{"compound": "SiMe2(NMe2)2 adsorbed on aminated monoclinic HfO2(001), with 3.8 bridging NH2 and 3.8 bridging OH per nm²", "system": "coverage 0.95 per nm², intact", "method": "r2SCAN+rVV10", "remark": "the surface is metastable, as it has a lower form", "energy cost of deforming the surface to its adsorbed geometry [eV]": 0.02, "adsorbate distortion energy [eV]": 0.16, "interaction energy (E_int) of the distorted fragments, adsorbate and surface [eV]": -0.98, "Ec^nl contribution to E_ads [eV]": -0.58}
{"compound": "SiF2/m-ZrO2(-111) (clean surface)", "system": "undissociated, 0.75 molecules/nm²", "method": "r2SCAN+rVV10", "remark": "electrons probably enter the slab's conduction band, so it's sensitive to the cell and method; a bond of the surface opens", "energy cost of deforming the surface to its adsorbed geometry [eV]": 6.44, "adsorbate distortion energy [eV]": 0.04, "interaction energy (E_int) of the distorted fragments, adsorbate and surface [eV]": -8.08, "Ec^nl contribution to E_ads [eV]": -0.21, "ΔE_ZPE on adsorption [eV]": 0.12, "highest harmonic ν̃ of the adsorbate [cm⁻¹]": 1060}
{"compound": "aniline adsorbed on bare tetragonal W2N(001), of the β-Mo2N type", "system": "coverage 0.68 per nm², intact", "method": "r2SCAN+rVV10", "remark": "the surface is metastable, as it has a lower form", "energy cost of deforming the surface to its adsorbed geometry [eV]": 0.57, "adsorbate distortion energy [eV]": 2.42, "interaction energy (E_int) of the distorted fragments, adsorbate and surface [eV]": -6.51, "Ec^nl contribution to E_ads [eV]": -0.75}
{"compound": "iPrOH adsorbed on bare β-Si3N4(0001)", "system": "undissociated, 0.67 molecules/nm²", "method": "r2SCAN+rVV10", "remark": "the surface is metastable, as it has a lower form; at best metastable, as a reacted form is lower in r2SCAN+rVV10", "energy cost of deforming the surface to its adsorbed geometry [eV]": 0.12, "adsorbate distortion energy [eV]": 0.13, "interaction energy (E_int) of the distorted fragments, adsorbate and surface [eV]": -1.07, "Ec^nl contribution to E_ads [eV]": -0.30}